Computed values

PBEsol gives Y5Bi4Te [I4/m] a stiffness matrix element C33 of 155.2 GPa, a stiffness matrix element C44 of 21.39 GPa, a ν_VRH of 0.261, a vL (polycrystal) of 3.720 km s⁻¹, a transverse sound velocity vt of the polycrystalline aggregate of 2.117 km s⁻¹ and a Debye temperature derived from elastic moduli of 225.7 K.